First-principles data

With DFT (PBEsol), we obtain for SnGeSi6 in C2 (C2-type ordering) a V/N of 21.9 Å3/atom.
Calculations on LuSe2 in Pmmn (uniaxially strained by +3% along [100]) with rev-vdW-DF2 (remark: doubtful: the cells may differ in a second way, such as a distortion that only some of them made, so their differences needn't come from the stated change) yield a theoretical energy gap of 0.00 eV.
With EAM (force field), we obtain for Fe3Pd3Pt2 in Pmmm a bulk modulus B_0 of 211 GPa.
Calculations on CrRuFeAl in F-43m with DFT (PBEsol) yield a density ρ of 8.179 g cm⁻³, a mean nearest-neighbour (NN) spacing of 2.496 Å, a cell parameter a of 5.765 Å and an average distance from the Cr site to its 8 nearest neighbors of 2.496 Å.
With PET-OMAD-S (machine-learned potential), we obtain for InAlTe2 in R3m an elastic-constant Debye temperature T_D of 208.1 K.
Calculations on In2AlP2As in I4/mmm with BEEF-vdW yield a min. optical phonon freq. at Γ (imag. as negative) of 52.56 cm⁻¹.
Calculations on Li2AgAsSeS3 in Cm (ε_biax = +2.4% in the (100) plane) with HSE06 hybrid DFT yield a longest Ag bond length in the first coordination shell of 2.689 Å and a (100) out-of-plane strain of -1.635 %.
With r2SCAN+D3(BJ), we obtain for InAl3Te4 in P6_3mc a V/N of 32.3 Å3/atom.